| formula | space group | system | method | net spin moment of the cell [μB] | largest spin moment on one atom [μB] |
|---|---|---|---|---|---|
| LiCa4B3N6 | Im-3m | neutral B vacancy, 28-atom cell | r2SCAN+D3(BJ) | 1 | 0.320 |